With hybrid DFT (HSE06), we obtain for HgMn4Br8 [R-3m] a calculated energy band gap of 3.16 eV.
With DFT (r2SCAN), we obtain for InGa4Bi [F-43m] a calculated energy band gap of 0.00 eV.
Calculations on BiO(NO3) [Aem2] with hybrid DFT (HSE06) yield a calculated energy band gap of 4.30 eV.
With hybrid DFT (HSE06), we obtain for NaCuCl2 [Pnma] a calculated energy band gap of 4.28 eV.
Calculations on FePO4 [P63mc] with hybrid DFT (HSE06) yield a calculated energy band gap of 4.25 eV.
Calculations on C7H7NO3S [P-1, No. 2] with r2SCAN+rVV10 yield a calculated energy band gap of 1.91 eV.
With r2SCAN+U+rVV10, we obtain for Tl2MnCl4 [P21/m] a calculated energy band gap of 3.68 eV.
Calculations on Y2ZnPdO6 [P2_1/c, No. 14] with hybrid DFT (HSE06) yield a calculated energy band gap of 3.10 eV.